First-principles data

Task: estimate the hybrid DFT (HSE06) result for the (100) surface of Pd5Sn (C2/m) (16.5 Å film).
Answer: work function Φ 4.55 eV

Q: What does DFT (r2SCAN) give for the (1 0 0) surface plane of SrCuZnGe2 (strontium copper zinc germanide) (P4/nmm) (4.3 Å thick film) (remark: doubtful)?
A: The work function Φ is 3.65 eV.

Task: estimate the rMS-RPBEl result for the (11-20) surface plane of Ta-Ni-Cu compound TaNiCu (P-6m2) (4.1 Å thick film).
Answer: work function Φ 4.49 eV

Task: estimate the WC result for a (001)-cut slab of Ag-Cu-Al compound Ag2Cu3Al (slab thickness of about 13 Å, indexed in the ordered cell, Ag atoms nearest the surface replaced with Pt).
Answer: work function Φ 5.07 eV

Task: estimate the hybrid DFT (HSE06) result for a (0001)-cut slab of Rh-Pd compound Rh2Pd3 (approx. thickness: 11 Å, orientation: {111} (parent cubic basis), substitution: Cu for outermost Rh).
Answer: work function Φ 4.47 eV

Task: estimate the mTASK result for Ga substituting for W in a sheet of WSeTe (12.5% Ga) (remark: doubtful).
Answer: work function Φ 4.87 eV

Task: estimate the DFT (r2SCAN) result for the (10-10) surface plane of Sr-Ni-Cu compound Sr2NiCu (P6_3/mmc) (10.8 Å thick film).
Answer: work function Φ 2.94 eV

Task: estimate the hybrid DFT (HSE06) result for the (1 0 0) surface plane of FePdP (iron palladium phosphide) (P4/nmm) (5.4 Å thick film).
Answer: work function Φ 4.87 eV

Task: estimate the DFT (PBEsol) result for the (100) surface of YAu (Cmcm) (11.1 Å film).
Answer: work function Φ 3.41 eV

Task: estimate the rev-vdW-DF2 result for the (11-20) surface plane of TaNb2C2 (tantalum niobium carbide) (R-3m) (6.3 Å thick film).
Answer: work function Φ 3.78 eV

Task: estimate the hybrid DFT (HSE06) result for a (100)-cut slab of Y2NBi (slab thickness of about 11 Å, indexed in the ordered cell, Y atoms nearest the surface replaced with La).
Answer: work function Φ 2.91 eV

Q: What does optPBE-vdW give for the (0 1 0) surface plane of La-Ag-In compound La6AgIn5 (Cmmm) (8.2 Å thick film)?
A: The work function Φ is 3.58 eV.